A (10-10)-oriented surface of Al₂MnSi in P6₃/mmc was studied in DFT (r2SCAN), where its surface energy γ equals 1.46 J/m2. Within DFT (r2SCAN), the (310) surface of CaReO4 in I41/amd is found to have a surface energy γ of 0.32 J/m2. The (11-20) surface of RuIr2Zn9 in P-3m1 was studied in DFT (r2SCAN) (remark: perhaps lowered by a distortion), where its surface energy γ equals 1.22 J/m2. Within DFT (r2SCAN), a (1 1 -1)-oriented surface of As₂CaO₆ in C2/c is found to have a surface energy γ of 0.60 J/m2. The (100) surface of KB4C2N3 in Amm2 was studied in DFT (r2SCAN) (remark: may be polar), where its surface energy γ equals 0.53 J/m2. The (110) surface of Mg2ZnP2 in I-42d was studied in DFT (r2SCAN), where its surface energy γ equals 0.74 J/m2. A (0001)-oriented surface of AgCuNb in P-6m2 was studied in DFT (r2SCAN), where its surface energy γ equals 1.92 J/m2. Within r2SCAN+rVV10, a (1 1 1)-oriented surface of GaI₄In in Pnna is found to have a surface energy γ of 0.18 J/m2. A (1 0 2)-oriented surface of Bi₆NiRh₂ in Pnnm (NSP calculation) was studied in DFT (r2SCAN), where its surface energy γ equals 0.77 J/m2. The (10-10) surface of TaNb3N4 in P-6m2 was studied in DFT (r2SCAN), where its surface energy γ equals 2.92 J/m2. The (10-10) surface of Nb3SeS3 in P63/m was studied in r2SCAN+rVV10, where its surface energy γ equals 0.86 J/m2. A (1 1 1)-oriented surface of CsK₇ in Fm-3m was studied in DFT (r2SCAN), where its surface energy γ equals 0.10 J/m2. Within DFT (r2SCAN), the (0001) surface of Hf2BN in P63/mmc is found to have a surface energy γ of 2.62 J/m2. Within DFT (r2SCAN), a (0 0 1)-oriented surface of OSnTi₈ in C222₁ is found to have a surface energy γ of 1.82 J/m2. A (1 0 0)-oriented surface of CrO₆Sr₂W double perovskite in I4/m was studied in DFT (r2SCAN), where its surface energy γ equals 1.17 J/m2. Within DFT (r2SCAN), the (111) surface of LaRu2SbN in Cmcm is found to have a surface energy γ of 1.35 J/m2. Within DFT (r2SCAN), a (1 0 0)-oriented surface of S₄SiSn in I-4 is found to have a surface energy γ of 0.47 J/m2. Within r2SCAN+rVV10, a (0 1 0)-oriented surface of LiNb₂S₄ in Pnnm is found to have a surface energy γ of 0.46 J/m2. A (1 1 0)-oriented surface of O₄Ti₃ in Pm-3m was studied in r2SCAN+rVV10, where its surface energy γ equals 1.44 J/m2. Within DFT (r2SCAN), a (3 2 1)-oriented surface of In₄Nb in Im-3m is found to have a surface energy γ of 0.91 J/m2. Within r2SCAN+rVV10, a (1 1 1)-oriented surface of GaIr₂SbTa₂ in I-42d (remark: may be polar) is found to have a surface energy γ of 2.55 J/m2. A (0001)-oriented surface of ClFGd₂HO₃Y in P-3m1 was studied in r2SCAN+rVV10, where its surface energy γ equals 0.15 J/m2. Within DFT (r2SCAN), a (0 1 1)-oriented surface of O₅TaV in Pnma is found to have a surface energy γ of 0.69 J/m2. Within r2SCAN+U, the (100) surface of Sr3Fe2TiO8 in P4/mmm is found to have a surface energy γ of 1.12 J/m2.